First-principles data

Ta2VRu5 (space group Pbam), neutral Ta-on-V antisite, 32-atom cell | DFT-LDA | DOS near EF (about ±0.4 eV) 0.564 states/eV per atom
La5CuBi3 (space group P63/mcm) | GAM | DOS near EF (about ±0.4 eV) 1.412 states/eV per atom
CrInPt₆ (space group P4/mmm) | r2SCAN+rVV10 | DOS near EF (about ±0.4 eV) 0.883 states/eV per atom | spin polarization near EF 38.36 % | maximum site-projected spin moment 3.096 μ_B
Au₄Ba₃ (space group R-3), platinum substituting for gold (site 1 of 3), 1 of 16 replaced | hybrid DFT (HSE06) | DOS near EF (about ±0.4 eV) 0.450 states/eV per atom
Ge₂HfTa₂Zr (space group I4mm), neutral zirconium vacancy, 30 atoms per supercell | hybrid DFT (HSE06) | DOS near EF (about ±0.4 eV) 0.443 states/eV per atom
Al₄Ni₂PtRu (space group P4/mmm) | hybrid DFT (HSE06) | DOS near EF (about ±0.4 eV) 0.284 states/eV per atom
Al₁₀Cu₄Ru (space group I4/mmm), neutral carbon interstitial, 30 atoms per supercell | BEEF-vdW | DOS near EF (about ±0.4 eV) 0.294 states/eV per atom
BaGaPtSn₂ (space group I4mm) | PBEsol+SOC | DOS near EF (about ±0.4 eV) 0.362 states/eV per atom
D03-type AlV₃ | DFT-LDA (remark: doubtful: the average over energy may be far from the value at the Fermi level itself, and can even change the other way) | DOS near EF (about ±0.4 eV) 1.137 states/eV per atom
Au₃GeSr (space group C2/m), neutral strontium interstitial, 30 atoms per supercell | AM05 (remark: doubtful: the average over energy may be far from the value at the Fermi level itself, and can even change the other way) | DOS near EF (about ±0.4 eV) 0.368 states/eV per atom
Hf₄NbS₁₀ (space group C2/m), phosphorus substituting for sulfur (site 3 of 5), 1 of 30 replaced | HSE06+D3(BJ) (remark: doubtful: the cells may differ in a second way, such as a distortion that only some of them made, so their differences needn't come from the stated change) | DOS near EF (about ±0.4 eV) 0.030 states/eV per atom
SiW₂ (space group P-31m) | hybrid DFT (HSE06) | DOS near EF (about ±0.4 eV) 0.317 states/eV per atom